DFT results

r²SCAN gives InZr (P4/mmm, tetragonal) a current spin polarization P (majority minus minority) of 0.00 %, a smallest principal plasma frequency of 4.15 eV, a maximum directional plasma frequency ω_p,max of 5.44 eV, a ρ × λ of 12.2 10⁻¹⁶ Ω m², a ρλ figure of merit along the optimum axis of 10.7 10⁻¹⁶ Ω m² and a highest ρλ among the transport axes of 17.1 10⁻¹⁶ Ω m².
HSE06, on the structure from r2SCAN+U, of the electrons alone, at long wavelengths gives MgFe3Cr8O16 (P-4m2) an optical birefringence of 0.101 and an index of refraction of 2.153.
r2SCAN+rVV10 predicts that ThCu₂K₂S₄ (C2/m, monoclinic) has a volume per atom of 22.7 Å^3/atom.
r²SCAN gives the (110) surface of NaHg2In2 (I4/mmm) a γ_surf of 0.39 J/m².
r2SCAN+U predicts that CuMn2O6 (P-31m) has a net magnetization of 0.33 Bohr magnetons per atom.
r²SCAN predicts that NiY₂RaO₅ (Immm, orthorhombic) has a bulk elastic modulus of 145 GPa.
r²SCAN gives a (211)-oriented Mn₃Ta₅ surface (P4̄m2, tetragonal) a γ_surf of 2.46 J/m².
r²SCAN gives a (312̄)-oriented Ni₄ZnO₅ surface (C2/m, monoclinic) a valence band maximum below the vacuum level of 4.79 eV.
r2SCAN+rVV10 gives BiCdP (C2, monoclinic) a formation energy per atom of 0.02 eV atom⁻¹.
perturbation theory (r2SCAN) gives Sc2TeSe2 (Immm) a high-frequency dielectric constant used as input to AMSET of 9.8.
HSE predicts that GaMg₂SbO₆ (R3, rhombohedral) has a computed bandgap energy of 5.14 eV.
r²SCAN gives a (112̄3)-oriented AlFe₃Y₂ surface (R3̄m, rhombohedral) a work function of 3.36 eV.
r²SCAN gives a (111)-oriented Mn₃Ta surface (Fm3̄m, cubic) a γ_surf of 2.21 J/m².
TASK predicts that CuLaS₂ (P2₁/c, monoclinic) has a TASK-calculated energy separation between the lowest direct gap and the fundamental gap of 0.00 eV.
r²SCAN predicts that a (101̄2)-oriented PbZr₂N surface (P6₃/mmc, hexagonal) has a work function of 3.54 eV.
r2SCAN+U+rVV10 predicts that CoCuAg₂O₄ (P2/m, monoclinic) has a shear elastic modulus of 48 GPa and a Young's modulus E of 132 GPa.